optB86b-vdW on r2SCAN geometries run on TiAlN2 (I41/amd), In dopant on a N site (In_N), an ordered alloy (remark: not checked against measurements) finished: solution energy (against bulk In and N2) = 13.49 eV
RPBE on r2SCAN geometries run on additional zirconium atom in the amorphous Ir45Ta55 matrix, relaxed from the largest voids, mean over sites (remark: not checked against measurements; a learned potential made the glass) finished: solution energy (against bulk Zr) = 0.35 eV, solution energy at the easiest hop's saddle (against bulk Zr) = 1.79 eV
PBEsol on r2SCAN geometries run on TiSi (Pnma), Rh dopant on a Si site (Rh_Si), rich limits set by the pure elements or spontaneous vacancies, ignoring other compounds (remark: not checked against measurements) finished: solution energy (Ti-rich, Rh from bulk Rh) = -0.52 eV, solution energy (Si-rich, Rh from bulk Rh) = 1.19 eV
PBEsol on r2SCAN geometries run on MoN (Pnma), Cr on Mo's site, rich limits set by the pure elements or spontaneous vacancies, ignoring other compounds (remark: not checked against measurements; the perfect host can distort, which makes this less sure) finished: solution energy (Mo-rich, Cr from bulk Cr) = 0.15 eV, solution energy (N-rich, Cr from bulk Cr) = -0.92 eV